Computed values

We ran HSE06+SOC on monoclinic Cu2ZnSnTe3Se [Cm, monoclinic] and found that its undoped Seebeck coefficient (best conducting, 300 K) is -57 μV/K, its undoped Seebeck coefficient (best conducting, 600 K) is -68 μV/K, its undoped Seebeck coefficient (best conducting, 900 K) is -65 μV/K, its undoped Seebeck coefficient (second, 300 K) is -85 μV/K, its undoped Seebeck coefficient (second, 600 K) is -54 μV/K and its undoped Seebeck coefficient (second, 900 K) is -30 μV/K.